ZrAuSn (Pnma) was studied in WC, where its DOS near E_F (about ±0.4 eV) equals 0.478 states/eV per atom. Sr6TaO8 (Fm-3m) was studied in DFT (r2SCAN), where its DOS near E_F (about ±0.4 eV) equals 0.289 states/eV per atom.